First-principles data

## rhombohedral HfCaN2 [R-3m, no. 166]
HSE06 with spin-orbit coupling where it matters, at 300 K results
m*_DOS,e (HSE06): 0.83 m_e